Computed values

1. RbIn₄I₅ in I4/m, #87: LDA volume 39.4 Å³ per atom
2. ZnHg₂SSe₂ in Cmc2₁, #36: r²SCAN volume 25.9 Å³ per atom
3. Ca₂La₂Ir₈As₇P in I4mm, #107: r²SCAN volume 19.1 Å³ per atom
4. LaPt₂SnP in P4/nmm, #129: r²SCAN volume 20.5 Å³ per atom
5. Hf₂Ti₂P₅ in C2/m, #12: PBEsol volume 17.6 Å³ per atom
6. SrNiCu2 in R3m: r²SCAN volume 19.0 Å³ per atom
7. Pd₃InSn in C2/m, #12: SevenNet-0 (machine-learned potential) volume 17.8 Å³ per atom
8. In2Sn7 in P-31m: MACE-MPA-0 (machine-learned potential) volume 27.5 Å³ per atom
9. Cd₂Sn₂SeS₂Te in P4mm, #99: r²SCAN volume 25.6 Å³ per atom
10. Sr₅TeSe₄ in I4/mmm, #139: r²SCAN volume 32.4 Å³ per atom
11. YRhBi₂ in P4/nmm, #129: r²SCAN volume 24.7 Å³ per atom
12. InGaPSb in Cm, #8: PET-MAD-S 1.6+D3(BJ) (machine-learned potential) volume 26.7 Å³ per atom